Calculated properties

Calculations on a Ge–vacancy defect pair (GeGa–VN) in GaN (charge +1, spin 1/2, about C3v symmetry, nucleus: Ga with 4 N at 1.94 to 1.97 Å, 3.18 Å from the atom with the most spin, mean of 6 alike) with DD-PBE0 on HSE06 geometries (remark: the isotropic part lacks core polarization) yield a Fermi contact term for ⁶⁹Ga of -8.82 MHz and a Ga-69 dipolar hyperfine constant A_dip (A∥ = A_iso + 2A_dip) of -0.36 MHz.